Simulation summary

DD-PBE0 on HSE06 geometries gives the C interstitial paired with substitutional Sn ($\mathrm{C_{i}}$–$\mathrm{Sn_{Si}}$) in elemental silicon-I (charge -1, spin 1/2, about Cs symmetry, nucleus: Si with 1 C at 1.76 Å and 2 Si at 2.29 Å, with the most spin) (remark: probably depends on the cell's size) a net unpaired spin inside the atomic Voronoi polyhedron of 0.280 electrons. DD-PBE0 on HSE06 geometries predicts that a Mo atom occupying a Hf lattice site ($\mathrm{Mo_{Hf}}$) in m-hafnium(IV) oxide (charge -2, spin 1, about C1 symmetry, nucleus: Hf with 7 O at 1.99 to 2.28 Å, 3.93 Å from the atom with the most spin) (remark: this charge is never the stable one) has a net unpaired spin inside the atomic Voronoi polyhedron of 0.007 electrons. r²SCAN on HSE06 geometries gives the N interstitial ($\mathrm{N_{i}}$) in 4H-carborundum (4H polytype, charge 0, spin 1/2, about Cs symmetry, nucleus: Si with 4 C at 1.85 to 1.89 Å, 4.4 Å from the atom with the most spin, mean of 2 alike) a net unpaired spin inside the atomic Voronoi polyhedron of 0.008 electrons.